DFT results

[GGA-PBEsol] tetragonal WMoC (I-4m2): DOS within ~0.4 eV of EF = 0.417 states/eV per atom
[MACE-MPA-0 (machine-learned potential)] TiP-type ZrAs (P6_3/mmc), neutral missing arsenic atom (site 2 of 2), 32-atom cell, As-rich: formation energy = 3.62 eV